compound, symmetry, case, functional, result
ordered In0.2Ga0.8As0.4Sb0.6, R3m, "+1.5% uniaxial strain along [0001], other dimensions held", PBEsol, theoretical band gap 0.00 eV
C1 S2 Y4, Cmmm, -, MS-B86bl, N(E) within ~0.2 eV of E_F 0.455 states/eV per atom